Relaxed structures from a DFT study of Zn on Ga's site at the threading screw (c-type) dislocation in GaN (P63mc)

They can include metastable forms and reference structures, such as a clean host or a free molecule. Learned potentials proposed many of the starting structures, and made any amorphous part.

The defect in the dipole's cell (Ga335N336Zn, charge +1), relaxed in r2SCAN:
672
Lattice="17.5781 -19.2567 2.5678 20.6375 19.2567 -2.5087 0 0 10.3674" pbc="T T T"
N 15.381 13.29 -1.376
N 16.969 10.529 -1.334
N 23.313 10.562 -1.307
N 24.89 13.332 -1.294
N 20.139 10.551 -1.243
N 18.541 13.313 -1.18
N 21.716 13.325 -1.158
N 23.283 16.096 -0.989
Ga 13.752 8.688 -0.915
Ga 26.522 8.736 -0.896
N 20.105 16.086 -0.938
Ga 15.349 11.439 -0.79
Ga 15.35 5.943 -0.662
Ga 24.93 5.989 -0.689
Ga 16.946 8.695 -0.683
Ga 23.332 8.728 -0.673
Ga 24.923 11.481 -0.736
Ga 20.139 8.715 -0.601
Ga 18.536 11.457 -0.614
Ga 21.73 11.471 -0.598
Ga 16.933 14.203 -0.557
Ga 18.548 5.958 -0.515
Ga 21.741 5.975 -0.521
Ga 20.123 14.213 -0.453
Ga 23.316 14.224 -0.509
Ga 23.343 3.239 -0.36
Ga 16.962 3.209 -0.334
Ga 20.157 3.22 -0.288
N 4.243 3.238 -0.25
Ga 18.511 16.956 -0.225
Ga 21.697 16.966 -0.219
Ga 12.2 0.461 0.014
Ga 15.392 0.465 -0.015
Ga 18.583 0.468 -0.005
Ga 21.769 0.48 -0.001
N 32.809 3.226 0.016
N 7.492 3.227 0.057
N 9.262 0.387 0.231
Ga 2.627 2.287 0.234
Ga 23.396 -2.268 0.377
Ga 5.824 2.285 0.352
Ga 34.454 2.269 0.403
N 28.271 -3.181 0.512
Ga 13.828 -2.281 0.475
N 9.053 5.945 0.501
N 31.234 5.979 0.472
Ga 26.597 -2.261 0.636
N 29.595 3.241 0.634
Ga 31.26 2.29 0.692
N 10.621 8.697 0.698
N 29.657 8.738 0.729
Ga 24.985 -5.022 0.786
N 8.945 -3.141 0.771
N 10.741 3.209 0.804
N 7.426 -5.92 0.914
Ga 12.243 -5.017 0.902
Ga 10.633 -2.24 0.932
Ga 9.05 2.383 0.869
Ga 7.393 5.027 0.872
Ga 32.876 5.036 0.854
N 28.068 5.974 0.92
N 12.225 5.939 0.97
N 13.795 8.691 1.041
Ga 10.65 -7.761 1.135
Ga 26.567 -7.794 1.086
N 26.486 8.736 1.06
Ga 28.154 -5.022 1.206
N 31.391 -3.193 1.174
Ga 8.986 7.771 1.15
N 15.391 11.437 1.163
N 24.896 11.499 1.219
N 5.807 -3.16 1.312
N 26.53 3.158 1.32
Ga 29.718 5.049 1.31
N 15.378 5.916 1.295
N 24.916 5.949 1.266
N 16.968 8.684 1.271
N 23.318 8.719 1.281
N 18.552 11.465 1.34
Ga 9.06 -4.978 1.357
N 13.806 3.133 1.433
Ga 10.584 5.018 1.389
N 18.56 5.929 1.44
N 21.741 5.944 1.433
N 20.142 8.705 1.353
N 21.724 11.481 1.356
N 16.969 14.227 1.397
N 23.302 14.255 1.446
Ga 7.476 -7.763 1.492
Ga 29.74 -7.806 1.455
N 34.511 -3.172 1.539
Ga 12.165 7.779 1.537
Ga 28.116 7.816 1.537
N 20.13 14.238 1.501
Ga 29.764 -2.258 1.586
N 28.387 0.34 1.593
N 16.982 3.162 1.623
N 23.353 3.176 1.596
Ga 31.331 -5.062 1.709
N 7.159 -0.368 1.66
N 20.168 3.175 1.668
Ga 13.758 10.526 1.654
Ga 26.521 10.573 1.709
N 18.532 16.995 1.73
N 21.701 17.003 1.735
Ga 5.872 -5.026 1.78
N 4.156 -0.389 1.806
Ga 28.172 2.302 1.833
Ga 26.543 5.057 1.802
Ga 15.35 7.776 1.839
Ga 24.935 7.811 1.838
Ga 7.392 -2.249 1.885
N 1.011 -0.408 1.859
N 32.874 -0.386 1.905
N 36.053 -0.41 1.936
N 15.421 0.393 1.941
N 25.008 0.4 1.914
Ga 13.755 5.022 1.864
Ga 16.953 10.521 1.897
Ga 23.333 10.561 1.922
Ga 15.369 13.248 1.856
Ga 24.924 13.323 1.933
N 29.614 -0.306 2.034
N 12.254 0.288 1.97
N 18.601 0.416 1.951
N 21.793 0.421 1.955
Ga 12.232 2.217 2.048
Ga 18.549 7.787 1.994
Ga 21.742 7.803 1.994
Ga 20.14 10.546 1.988
Ga 18.539 13.286 2.05
Ga 16.955 5.037 2.091
Ga 23.346 5.057 2.07
Ga 21.729 13.303 2.07
Ga 4.242 -2.277 2.187
Ga 32.905 -2.306 2.187
N 2.613 2.351 2.19
Ga 20.152 5.048 2.153
Ga 23.314 16.06 2.238
N 15.388 -16.029 2.315
N 18.602 -16.024 2.255
N 17.022 -2.337 2.271
N 20.216 -2.328 2.253
N 23.421 -2.329 2.334
Ga 8.803 0.343 2.307
Ga 15.386 2.285 2.31
Ga 24.956 2.307 2.257
N 5.801 2.38 2.302
Ga 20.119 16.043 2.29
N 13.839 -2.361 2.427
Ga 18.571 2.297 2.387
Ga 21.762 2.306 2.381
N 34.435 2.338 2.362
N 16.998 -13.289 2.504
N 20.209 -13.286 2.51
N 18.617 -5.071 2.479
N 21.816 -5.066 2.53
N 18.608 -10.549 2.604
N 17.012 -7.811 2.626
N 20.214 -7.808 2.613
N 15.421 -5.078 2.578
N 26.654 -2.351 2.606
Ga 2.594 0.462 2.592
Ga 5.712 0.474 2.583
N 13.791 -13.285 2.655
N 23.424 -13.293 2.691
N 15.404 -10.549 2.681
N 21.815 -10.549 2.683
N 25.013 -5.057 2.74
Ga 13.849 -0.459 2.746
Ga 17.011 -0.454 2.691
Ga 20.19 -0.448 2.691
Ga 23.375 -0.44 2.711
Ga 34.48 0.439 2.715
Ga 31.383 0.537 2.719
Ga 37.648 0.453 2.676
N 31.229 2.415 2.667
Ga 17.009 -16.974 2.81
N 13.814 -7.812 2.79
N 23.415 -7.804 2.755
Ga 26.549 -0.456 2.756
N 8.964 2.27 2.825
N 7.421 5.058 2.825
N 32.846 5.08 2.809
N 25.017 -10.556 2.917
N 12.202 -10.53 2.906
N 12.232 -5.088 2.854
N 10.678 -2.42 2.892
N 26.603 -7.805 3.041
Ga 18.618 -3.202 2.971
Ga 21.802 -3.195 3.008
Ga 4.199 3.211 2.977
Ga 15.417 -14.224 3.129
Ga 18.605 -14.222 3.061
Ga 21.791 -14.223 3.147
N 10.609 -7.766 3.092
Ga 15.445 -3.209 3.06
Ga 10.717 -0.534 3.102
N 9.032 7.763 3.108
Ga 17.016 -11.47 3.236
Ga 20.201 -11.468 3.239
Ga 17.028 -5.96 3.198
Ga 20.208 -5.954 3.178
N 28.202 -5.072 3.163
Ga 24.995 -3.182 3.188
Ga 32.88 3.207 3.24
Ga 15.431 -8.716 3.338
Ga 18.613 -8.713 3.253
Ga 21.796 -8.711 3.321
Ga 23.389 -5.95 3.309
N 9.007 -4.987 3.318
Ga 7.376 3.177 3.27
N 29.636 5.033 3.271
Ga 13.83 -11.462 3.386
Ga 23.383 -11.473 3.402
N 29.787 -7.807 3.411
N 7.431 -7.749 3.449
Ga 13.854 -5.969 3.378
Ga 12.302 -3.237 3.358
N 10.629 4.968 3.35
Ga 24.974 -8.72 3.54
N 29.925 -2.494 3.514
N 12.206 7.748 3.495
N 28.069 7.799 3.493
Ga 12.24 -8.695 3.565
Ga 26.555 -5.965 3.615
N 13.79 10.525 3.609
Ga 10.654 -11.451 3.677
Ga 10.654 -5.927 3.72
N 31.412 -5.091 3.659
N 5.839 -4.977 3.739
Ga 28.193 -3.255 3.738
Ga 8.979 5.919 3.725
Ga 31.294 5.956 3.698
N 26.486 10.568 3.665
N 7.423 -2.17 3.844
N 27.975 2.222 3.773
N 13.8 4.983 3.822
N 26.472 5.032 3.755
N 15.38 7.761 3.794
N 24.9 7.8 3.793
N 16.964 10.535 3.85
N 15.37 13.305 3.807
Ga 9.063 -8.685 3.895
Ga 28.15 -8.725 3.875
Ga 29.648 3.212 3.876
N 18.556 7.778 3.947
N 21.728 7.794 3.947
Ga 10.573 8.69 3.925
N 20.136 10.554 3.941
N 23.311 10.563 3.877
N 24.889 13.332 3.89
Ga 9.076 -3.161 3.975
N 12.244 2.176 3.993
Ga 10.566 3.134 3.996
N 16.973 5.01 4.045
N 23.313 5.036 4.023
Ga 29.703 8.729 3.956
N 18.534 13.319 4.005
N 21.713 13.327 4.026
Ga 29.749 -5.985 4.052
Ga 7.475 -5.924 4.141
N 32.968 -2.268 4.137
N 4.245 -2.231 4.143
Ga 29.732 -0.715 4.143
N 20.147 5.025 4.106
Ga 28.109 5.979 4.148
N 24.881 2.273 4.208
Ga 12.156 5.925 4.197
N 20.097 16.089 4.247
N 23.28 16.097 4.195
N 15.388 2.245 4.264
N 18.566 2.263 4.341
N 21.736 2.272 4.334
Ga 13.751 8.691 4.269
Ga 26.521 8.734 4.288
Ga 31.383 -3.316 4.438
Ga 15.344 11.449 4.392
Ga 24.922 11.481 4.447
Ga 5.89 -3.172 4.537
N 2.632 0.501 4.545
N 5.841 0.534 4.516
Ga 26.51 3.246 4.54
Ga 15.348 5.945 4.522
Ga 24.926 5.987 4.494
Ga 16.943 8.7 4.5
Ga 23.33 8.729 4.51
N 16.982 -0.491 4.646
N 20.163 -0.484 4.645
N 37.655 0.49 4.632
Ga 20.136 8.718 4.583
Ga 18.533 11.461 4.57
Ga 21.728 11.472 4.586
Ga 16.923 14.213 4.627
N 13.779 -0.508 4.703
N 23.316 -0.483 4.663
N 26.392 -0.484 4.703
N 31.287 0.406 4.683
N 34.471 0.478 4.671
Ga 13.746 3.196 4.655
Ga 18.545 5.961 4.669
Ga 21.736 5.978 4.662
Ga 20.119 14.216 4.731
Ga 23.315 14.225 4.675
N 16.998 -16.918 4.767
Ga 34.514 -3.231 4.768
Ga 16.957 3.21 4.849
Ga 23.328 3.243 4.822
N 18.603 -3.227 4.926
Ga 7.502 -0.402 4.899
Ga 28.001 0.494 4.908
N 4.243 3.238 4.934
Ga 20.148 3.224 4.895
N 18.6 -14.176 5.016
N 15.395 -3.231 5.017
N 21.806 -3.226 4.963
Ga 4.25 -0.448 5.04
Ga 18.5 16.96 4.96
Ga 21.692 16.967 4.965
N 15.4 -14.181 5.084
N 21.799 -14.168 5.1
N 20.213 -5.966 5.132
N 25.01 -3.227 5.145
Ga 1.046 -0.46 5.089
Ga 32.876 -0.506 5.124
N 10.463 -0.405 5.083
N 17.004 -11.443 5.19
N 20.207 -11.44 5.192
N 18.61 -8.704 5.206
N 17.007 -5.966 5.152
Ga 36.074 -0.476 5.167
Ga 12.198 0.461 5.199
Ga 15.387 0.466 5.169
Ga 18.57 0.469 5.179
Ga 21.738 0.481 5.183
Ga 24.868 0.516 5.159
N 7.493 3.226 5.241
N 32.807 3.213 5.2
N 13.803 -11.44 5.341
N 15.404 -8.703 5.292
N 21.815 -8.707 5.275
N 13.796 -5.96 5.334
N 23.419 -5.968 5.266
N 12.167 -3.203 5.322
N 23.41 -11.452 5.356
N 9.261 0.387 5.415
Ga 2.628 2.287 5.418
Ga 15.415 -16.058 5.54
Ga 18.598 -16.05 5.483
N 12.198 -8.697 5.522
N 25.015 -8.723 5.496
Ga 17.008 -2.284 5.5
Ga 20.194 -2.281 5.481
Ga 5.824 2.285 5.536
N 10.607 -11.458 5.633
N 26.616 -5.964 5.573
Ga 23.376 -2.269 5.558
Ga 34.459 2.262 5.583
Ga 17.011 -13.301 5.733
Ga 20.193 -13.297 5.74
N 10.589 -5.93 5.68
Ga 18.611 -5.036 5.709
N 28.238 -3.178 5.692
Ga 13.825 -2.282 5.659
N 9.053 5.944 5.685
N 31.233 5.971 5.654
Ga 18.607 -10.545 5.834
N 28.198 -8.733 5.832
Ga 20.204 -7.79 5.844
Ga 15.426 -5.036 5.809
Ga 21.796 -5.034 5.759
Ga 26.546 -2.265 5.801
Ga 31.266 2.242 5.846
N 29.588 3.21 5.824
Ga 13.834 -13.295 5.882
Ga 23.376 -13.306 5.917
Ga 15.425 -10.543 5.911
Ga 21.792 -10.547 5.912
N 9.018 -8.694 5.851
Ga 17.019 -7.79 5.856
N 10.62 8.697 5.881
N 29.657 8.736 5.912
Ga 13.833 -7.786 6.02
Ga 23.388 -7.794 5.984
N 29.786 -5.959 6.007
Ga 24.973 -5.031 5.971
N 8.944 -3.142 5.955
N 10.74 3.209 5.988
Ga 32.874 5.026 6.038
Ga 24.978 -10.562 6.144
Ga 12.24 -10.537 6.133
N 7.426 -5.92 6.098
Ga 12.242 -5.018 6.086
Ga 10.632 -2.241 6.116
Ga 9.05 2.382 6.053
Ga 7.393 5.027 6.055
N 28.068 5.97 6.102
N 12.224 5.939 6.153
N 13.794 8.692 6.225
N 26.486 8.735 6.243
Ga 10.649 -7.763 6.319
Ga 26.565 -7.796 6.269
Ga 8.985 7.771 6.334
N 15.391 11.435 6.345
Ga 28.142 -5.017 6.385
N 31.342 -3.151 6.372
N 24.908 5.958 6.449
N 24.896 11.5 6.403
Ga 9.06 -4.979 6.541
N 5.806 -3.16 6.496
N 26.5 3.181 6.502
Ga 29.719 5.039 6.484
N 15.377 5.916 6.479
N 16.967 8.684 6.454
N 20.14 8.708 6.537
N 23.315 8.723 6.464
N 18.55 11.469 6.524
N 21.722 11.483 6.54
Ga 29.737 -7.801 6.639
N 13.805 3.133 6.616
Ga 10.584 5.018 6.572
N 18.558 5.93 6.624
N 21.736 5.948 6.617
N 16.963 14.235 6.582
N 23.301 14.256 6.629
Ga 7.475 -7.764 6.676
N 34.49 -3.158 6.728
Ga 12.165 7.778 6.721
Ga 28.117 7.814 6.719
N 20.128 14.241 6.684
Ga 29.687 -2.199 6.779
N 7.157 -0.368 6.844
N 16.979 3.162 6.807
N 23.341 3.184 6.78
Ga 13.757 10.526 6.836
Ga 31.316 -5.039 6.886
N 28.178 0.391 6.891
N 20.162 3.177 6.852
Ga 26.521 10.573 6.893
N 18.524 16.999 6.914
N 21.698 17.004 6.919
Ga 5.871 -5.026 6.964
N 1.005 -0.407 7.044
N 4.154 -0.388 6.99
Ga 28.14 2.329 6.976
Ga 13.755 5.022 7.048
Ga 26.534 5.067 6.978
Ga 15.35 7.776 7.022
Ga 24.932 7.816 7.021
Ga 15.37 13.243 7.039
Ga 7.39 -2.25 7.069
N 32.811 -0.353 7.105
N 36.036 -0.406 7.125
N 15.418 0.393 7.125
N 18.594 0.416 7.136
N 21.777 0.424 7.142
N 24.959 0.42 7.119
Ga 16.953 10.521 7.08
Ga 23.332 10.563 7.106
Ga 24.924 13.323 7.117
N 12.252 0.288 7.154
Ga 12.232 2.217 7.232
Ga 18.548 7.787 7.177
Ga 21.74 7.806 7.178
Ga 20.138 10.548 7.171
Ga 18.535 13.291 7.232
Ga 16.954 5.038 7.275
Ga 20.15 5.05 7.337
Ga 23.342 5.063 7.253
Ga 21.727 13.305 7.254
N 18.603 -16.024 7.438
Ga 4.24 -2.277 7.371
N 20.21 -2.327 7.437
Ga 32.875 -2.281 7.368
N 29.391 -0.272 7.364
Ga 24.943 2.322 7.442
N 2.613 2.351 7.374
Ga 23.312 16.061 7.422
N 15.389 -16.03 7.497
N 17.019 -2.337 7.455
N 23.409 -2.324 7.517
Ga 8.802 0.343 7.491
Ga 15.385 2.286 7.494
N 34.437 2.344 7.542
N 5.801 2.38 7.486
Ga 20.113 16.046 7.473
N 13.838 -2.361 7.611
Ga 18.569 2.298 7.571
Ga 21.756 2.308 7.564
N 16.998 -13.29 7.688
N 20.209 -13.286 7.694
N 18.615 -5.072 7.663
N 21.812 -5.065 7.714
N 13.788 -13.29 7.839
N 18.607 -10.549 7.788
N 17.011 -7.812 7.81
N 20.213 -7.808 7.797
N 15.42 -5.079 7.762
N 26.625 -2.335 7.778
Ga 2.59 0.462 7.776
Ga 5.71 0.474 7.767
N 31.23 2.424 7.841
N 23.423 -13.293 7.874
N 15.402 -10.551 7.865
N 21.815 -10.549 7.867
N 23.414 -7.804 7.939
N 25.007 -5.053 7.928
Ga 13.847 -0.459 7.93
Ga 17.008 -0.454 7.876
Ga 20.184 -0.447 7.876
Ga 23.363 -0.436 7.896
Ga 26.552 -0.424 7.874
Ga 34.448 0.446 7.894
Ga 31.264 0.546 7.928
Ga 37.638 0.454 7.861
Ga 17.011 -16.974 7.993
N 13.813 -7.813 7.974
N 12.231 -5.088 8.038
N 8.964 2.27 8.009
N 7.421 5.058 8.009
N 32.848 5.081 7.993
N 25.016 -10.557 8.1
N 12.201 -10.533 8.089
N 10.677 -2.421 8.076
Ga 18.605 -14.222 8.245
N 26.599 -7.808 8.225
Ga 15.444 -3.209 8.244
Ga 18.615 -3.203 8.154
Ga 21.798 -3.194 8.19
Ga 4.199 3.211 8.16
Ga 15.417 -14.226 8.313
Ga 21.791 -14.223 8.331
N 10.608 -7.767 8.276
N 28.188 -5.077 8.343
Ga 10.716 -0.534 8.285
N 9.032 7.762 8.292
Ga 17.015 -11.47 8.42
Ga 20.2 -11.468 8.423
Ga 18.613 -8.714 8.437
Ga 17.027 -5.961 8.382
Ga 20.207 -5.955 8.361
Ga 24.989 -3.173 8.367
Ga 32.883 3.205 8.42
N 29.645 5.056 8.442
Ga 15.43 -8.717 8.521
Ga 21.795 -8.711 8.505
Ga 23.386 -5.949 8.494
N 9.007 -4.988 8.502
Ga 12.301 -3.237 8.542
Ga 7.376 3.177 8.453
N 10.629 4.968 8.534
Ga 13.828 -11.465 8.569
Ga 23.383 -11.474 8.586
N 29.784 -7.807 8.595
N 7.431 -7.75 8.633
Ga 13.853 -5.97 8.562
Ga 12.239 -8.697 8.749
Ga 24.971 -8.722 8.723
N 29.889 -2.532 8.701
N 12.207 7.747 8.679
N 28.071 7.804 8.676
Ga 26.547 -5.969 8.797
N 31.412 -5.104 8.832
N 13.793 10.521 8.792
N 26.486 10.569 8.848
Ga 10.653 -11.455 8.859
Ga 10.653 -5.927 8.904
N 5.839 -4.977 8.922
Ga 28.159 -3.259 8.91
N 28.027 2.28 8.942
N 26.482 5.04 8.937
Ga 8.98 5.919 8.909
Ga 31.301 5.967 8.881
N 7.423 -2.17 9.028
Ga 29.698 3.249 9.048
N 13.801 4.982 9.006
N 15.382 7.759 8.978
N 24.902 7.801 8.977
Ga 9.063 -8.686 9.078
Ga 28.148 -8.726 9.058
N 18.559 7.775 9.131
N 21.731 7.791 9.131
Ga 10.573 8.689 9.109
Ga 29.705 8.732 9.14
Ga 29.743 -5.984 9.231
Ga 9.075 -3.161 9.159
N 12.246 2.175 9.177
Ga 10.567 3.133 9.18
N 16.975 5.008 9.23
N 23.321 5.033 9.208
Ga 7.474 -5.924 9.325
N 4.244 -2.231 9.327
N 32.946 -2.247 9.319
N 20.151 5.022 9.291
Ga 28.118 5.988 9.332
N 15.392 2.245 9.448
N 24.912 2.28 9.396
Ga 12.157 5.924 9.381
Zn 29.893 -0.823 9.455
N 18.573 2.262 9.525
N 21.751 2.271 9.518
Ga 31.38 -3.339 9.607
Ga 5.889 -3.172 9.721
N 2.629 0.501 9.729
N 5.84 0.534 9.7
Ga 26.523 3.274 9.733
N 16.991 -0.49 9.831
N 20.186 -0.482 9.831
N 26.561 -0.441 9.844
N 34.446 0.488 9.849
N 37.646 0.491 9.815
Ga 13.748 3.195 9.839
N 16.997 -16.917 9.95
Ga 34.501 -3.22 9.949
N 13.783 -0.507 9.887
N 23.373 -0.477 9.852
N 31.218 0.488 9.934
Ga 28.044 0.684 10.035
N 18.61 -3.225 10.11
N 21.822 -3.22 10.148
Ga 7.502 -0.401 10.083
N 18.601 -14.175 10.199
N 15.398 -3.229 10.2
Ga 4.248 -0.448 10.223
N 15.402 -14.181 10.268
N 21.799 -14.168 10.284
N 17.009 -5.965 10.336
N 20.218 -5.962 10.316
N 25.047 -3.203 10.333
Ga 1.041 -0.459 10.271
Ga 32.848 -0.486 10.312
Ga 36.059 -0.471 10.345
N 10.464 -0.405 10.267
Ga 24.946 0.509 10.318
N 17.005 -11.442 10.373
N 20.208 -11.438 10.376
N 18.612 -8.703 10.39
N 23.411 -11.451 10.54
N 13.804 -11.439 10.524
N 15.406 -8.702 10.475
N 21.818 -8.704 10.459
N 13.798 -5.958 10.518
N 23.428 -5.96 10.451
N 12.168 -3.202 10.506
Ga 15.415 -16.058 10.724
Ga 18.598 -16.05 10.666
N 12.2 -8.694 10.705
N 25.017 -8.721 10.68
Ga 17.013 -2.283 10.684
Ga 20.204 -2.28 10.665
N 10.611 -11.45 10.815
N 26.625 -5.962 10.757
Ga 17.012 -13.3 10.917
Ga 20.193 -13.296 10.923
N 10.59 -5.928 10.864
Ga 18.614 -5.034 10.893
Ga 21.802 -5.031 10.943
Ga 18.608 -10.544 11.018
N 9.019 -8.691 11.034
N 28.198 -8.734 11.016
Ga 17.02 -7.789 11.04
Ga 20.206 -7.788 11.027
Ga 15.428 -5.035 10.992
Ga 13.836 -13.295 11.065
Ga 23.376 -13.306 11.101
Ga 15.426 -10.542 11.095
Ga 21.793 -10.545 11.096
Ga 13.835 -7.784 11.204
Ga 23.392 -7.789 11.168
N 29.794 -5.965 11.189
Ga 24.978 -10.561 11.328
Ga 12.243 -10.533 11.317
